We ran LAK on r2SCAN geometries on an O atom (bonded to 2 In and 2 Ga; 3.61 Å from the defect) at an O vacancy holding one H (charge -1; as H on metal; the missing O was bonded to 3 In and 1 Ga; nearest metals In at 1.6 Å, In at 1.8 Å, In at 2.2 Å, Zn at 3.5 Å and Ga at 3.6 Å) in amorphous InGaZnO4 (a-InGaZnO4) (remark: such values missed their lab check; a learned potential made the glass; metals trap two of the electrons, and in HSE06 such forms are almost never as stable as charge +1; the sign means little, as η is near 1) and found that its NQCC C_Q for ¹⁷O is -1.23 MHz.